Simulation summary

Crystal	System	Method	Remark	Orders of magnitude by which uptake on Mo(110) is faster than on Si3N4 at 250 °C	Orders of magnitude by which uptake on Mo(110) is faster than on Si3N4 at 400 °C	Orders of magnitude by which uptake on Mo(110) is faster than on Si3N4 at 550 °C
bare Mo(110) vs. amorphous Si3N4, NH2 and NH densities 4.3 and 4.3 nm⁻²	initial uptake of MoO2Br2 after the inhibitor bis(dimethylamino)dimethylsilane (100 Pa; a layer with a one-molecule gap in each cell wherever it stays), precursor at 10 Pa	transition-state theory on r2SCAN+rVV10 (no better than guessing on published processes)	this method missed its lab check on sticking probabilities; first steps on ideal surfaces, not a film's selectivity; one patch of a glass that a learned potential made; the slab has a lower form; this approach missed its lab check on selectivity; uptake on Mo(110) is rough	0.0	0.0	0.2